- a free-standing (10-10) film of 4 cation layers cut from α (corundum, R-3c) Al2O3, indexed on a 4.8 × 4.8 × 13.0 Å cell, bare: r²SCAN+rVV10 (remark: not checked against measurements; the film left that phase as it relaxed, and what it became depends on the search) surface excess stress per side of the slab, parallel to the 4.75 Å cell axis (negative if compressive) 1.15 N/m, excess in-plane normal force per unit width per face perpendicular to the 4.75 Å cell edge (positive in tension) 7.82 N/m, abs. excess shear stress (per face, along the 4.75 Å cell axis) 0.00 N/m